| formula | case | functional | mean bond length ⟨r⟩ of the stretching bonds [Å] |
|---|---|---|---|
| hydroxylated α-cristobalite SiO2(101) (single silanols, 4.9 OH/nm²) | band of the O-H stretch of hydrogen-bonded OH bonded to Si (one mode per cell) at the reacting site before the step Ga-O-H* + HfCl4 → Ga-O-HfCl3* + HCl (earlier: GaMe3 binds at O-H and loses Me as CH4, then H2O replaces the grafted group's Me with OH, releasing CH4 (twice)), 1.6 nm² cell | rev-vdW-DF2 | 0.984 |